With r²SCAN+rVV10, we obtain for HfVS3Te (P3m1) a magnetization M of 0.21 μ_B/atom.
With LDA, we obtain for tetragonal Co2 Ga1 Ni1 (P4/mmm) (up-up-down-down spin configuration) a magnetization M of 0.00 μ_B/atom.
With GGA-PBEsol, we obtain for trigonal C3 Hf5 Ta1 V1 (P3m1) (4.5 GPa) a magnetization M of 0.09 μ_B/atom.
With GGA-PBEsol, we obtain for orthorhombic Al1 Au2 Mn1 (Pmmm) (at the lattice parameters of MnAu₂Ga) a magnetization M of 0.00 μ_B/atom. Measurements on unstrained Al1 Au2 Mn1 (Fm-3m) find a saturation moment per atom of 0.775 μB.
Calculations on cubic Al1 Co2 Ni1 (Fm-3m) (-0.8% uniaxial strain parallel to [111]) with GGA-PBEsol yield a magnetization M of 0.58 μ_B/atom.
Calculations on orthorhombic As1 B1 Mn1 O1 (Pmc2₁) with HSE yield a magnetization M of 0.06 μ_B/atom.
With GGA-PBEsol, we obtain for rhombohedral Cr2 Mn1 Se6 Si1 (R3) a magnetization M of 0.93 μ_B/atom.
Calculations on Mn4Hg2SeTe5 (Cm) with r²SCAN yield a magnetization M of 1.67 μ_B/atom.
With GGA-PBEsol, we obtain for orthorhombic Au3 Co3 Mn2 (Pmmm) (at the lattice parameters of Mn₂Pd₃Au₃) a magnetization M of 1.59 μ_B/atom.
Calculations on trigonal S2 Se6 Sn3 V1 (P3m1) with r²SCAN+rVV10 yield a magnetization M of 0.08 μ_B/atom.
With GGA-PBEsol, we obtain for trigonal Gd2 In1 Pd6 (P-3m1) (-1.5% uniaxial strain parallel to [0001]) a magnetization M of 1.57 μ_B/atom.
With HSE, we obtain for orthorhombic C1 Co1 Cr1 Fe1 Y1 (Pmmm) (-3% isotropic strain within the (001) plane) a magnetization M of 0.95 μ_B/atom.
Calculations on rhombohedral Cu1 Mg7 O8 (R-3m) with mBEEF yield a magnetization M of 0.06 μ_B/atom.
Calculations on rhombohedral Cr3 Hf2 N7 Ti2 (R3m) (12 GPa) with r²SCAN yield a magnetization M of 0.43 μ_B/atom.
Calculations on tetragonal Al2 Ir3 Mn1 (P4/mmm) with LDA (remark: not the ground state) yield a magnetization M of 0.70 μ_B/atom.
Calculations on orthorhombic Cr1 N4 V2 W1 (Cmmm) with LDA yield a magnetization M of 0.22 μ_B/atom.
Calculations on ErZrCo2 (Fm-3m) (+1.5% biaxial strain in the (110) plane) with HISS yield a magnetization M of 1.08 μ_B/atom.
Calculations on CaFe2Si2 (I4/mmm) (-1% uniaxial strain along [001]) with PBEsol+SOC yield a magnetization M of 0.24 μ_B/atom.
Calculations on rhombohedral Fe3 Ni1 Si4 (R3) with rMS-RPBEl yield a magnetization M of 0.25 μ_B/atom.
With WC, we obtain for FeCo2Ni9 (P4/mmm) (at 4 GPa) a magnetization M of 0.97 μ_B/atom.
Calculations on tetragonal Bi1 Co1 Rh2 (I4/mmm) (moments aligned ↑↑↓) with HSE12s yield a magnetization M of 0.21 μ_B/atom.
With r²SCAN, we obtain for orthorhombic Cd1 Mn1 O1 S1 (Pmmn) (ferromagnetic alignment) a magnetization M of 1.14 μ_B/atom.
With GGA-PBEsol, we obtain for monoclinic Cu1 O6 Pb2 W1 (C2/m) a magnetization M of 0.10 μ_B/atom.
Calculations on TaVSSe3 (P3m1) with LDA yield a magnetization M of 0.00 μ_B/atom.